First-principles data

At the r²SCAN level, the (001) surface of Pt2Ge in I4/mmm (remark: on (001), next to Ge and Pt) shows an energy of O2's fragments side by side in r2SCAN of -0.66 eV.